Calculated properties

[the RPA on the spins' coupling (on r2SCAN+U's orbitals)] tetragonal Ba2VO4 in I4/mmm: lead of parallel spins by the RPA = -48 meV per magnetic atom, coupling across one anion by the RPA = -12.0 meV
[the RPA on the spins' coupling (on r2SCAN+U's orbitals)] tetragonal MgMnO2 in I-42d: lead of parallel spins by the RPA = -110 meV per magnetic atom, coupling across one anion by the RPA = -27.6 meV
[the RPA on the spins' coupling (on r2SCAN+U's orbitals)] monoclinic NiFe3O5F in C2: lead of parallel spins by the RPA = -196 meV per magnetic atom
[the RPA on the spins' coupling (on r2SCAN+U's orbitals)] Ni2Mo3Cl14 in P-1: lead of parallel spins by the RPA = -107 meV per magnetic atom
[the RPA on the spins' coupling (on r2SCAN+U's orbitals)] triclinic Fe7(BF4)F20 in P1: lead of parallel spins by the RPA = -86 meV per magnetic atom
[the RPA on the spins' coupling (on r2SCAN+U's orbitals)] inverse spinel CoFe2O4 in Imma: lead of parallel spins by the RPA = -204 meV per magnetic atom
[the RPA on the spins' coupling (on r2SCAN+U's orbitals)] monoclinic Fe3O2F5 in P21/c: lead of parallel spins by the RPA = -168 meV per magnetic atom
[the RPA on the spins' coupling (on r2SCAN+U's orbitals)] ZnAlCrO4 in Imma: lead of parallel spins by the RPA = -16 meV per magnetic atom
[the RPA on the spins' coupling (on r2SCAN+U's orbitals)] orthorhombic Cr3BO6 in Pnma: lead of parallel spins by the RPA = -25 meV per magnetic atom
[the RPA on the spins' coupling (on r2SCAN+U's orbitals)] orthorhombic CuFeO2 in Pna21: lead of parallel spins by the RPA = -227 meV per magnetic atom, coupling across one anion by the RPA = -56.8 meV
[the RPA on the spins' coupling (on r2SCAN+U's orbitals)] Al4Mo6O15 in R-3c: lead of parallel spins by the RPA = -697 meV per magnetic atom
[the RPA on the spins' coupling (on r2SCAN+U's orbitals)] triclinic Mg2CrWO6 in P1: lead of parallel spins by the RPA = -21 meV per magnetic atom, coupling across one anion by the RPA = -7.0 meV
[the RPA on the spins' coupling (on r2SCAN+U's orbitals)] orthorhombic CoMoTeO6 in P21212: lead of parallel spins by the RPA = -10 meV per magnetic atom, coupling across one anion by the RPA = -2.6 meV
[the RPA on the spins' coupling (on r2SCAN+U's orbitals)] orthorhombic FeCl2F in Immm: lead of parallel spins by the RPA = -80 meV per magnetic atom
[the RPA on the spins' coupling (on r2SCAN+U's orbitals)] monoclinic LiV6OF23 in Cm: lead of parallel spins by the RPA = -41 meV per magnetic atom
[the RPA on the spins' coupling (on r2SCAN+U's orbitals)] trigonal La2Tc3O9 in P-3c1: lead of parallel spins by the RPA = -322 meV per magnetic atom, coupling across one anion by the RPA = -53.6 meV
[the RPA on the spins' coupling (on r2SCAN+U's orbitals)] AlVMoO4 in Imma: lead of parallel spins by the RPA = -445 meV per magnetic atom
[the RPA on the spins' coupling (on r2SCAN+U's orbitals)] brownmillerite Sr2Fe2O5 in Ima2: lead of parallel spins by the RPA = -215 meV per magnetic atom
[the RPA on the spins' coupling (on r2SCAN+U's orbitals)] rhombohedral MgVO2 in R-3m: lead of parallel spins by the RPA = -253 meV per magnetic atom
[the RPA on the spins' coupling (on r2SCAN+U's orbitals)] triclinic Ni7Fe22O40 in P-1: lead of parallel spins by the RPA = -225 meV per magnetic atom
[the RPA on the spins' coupling (on r2SCAN+U's orbitals)] triclinic Fe2(SO4)2(OH)2·7H2O in P1: lead of parallel spins by the RPA = -43 meV per magnetic atom, coupling across one anion by the RPA = -21.3 meV
[the RPA on the spins' coupling (on r2SCAN+U's orbitals)] orthorhombic FeIn2AlO6 in Pmmn: lead of parallel spins by the RPA = -87 meV per magnetic atom, coupling across one anion by the RPA = -43.7 meV
[the RPA on the spins' coupling (on r2SCAN+U's orbitals)] rhombohedral Ni2Fe6O9(TeO3)2 in R32: lead of parallel spins by the RPA = -188 meV per magnetic atom
[the RPA on the spins' coupling (on r2SCAN+U's orbitals)] Mn2SiTe4 in P-4m2: lead of parallel spins by the RPA = -372 meV per magnetic atom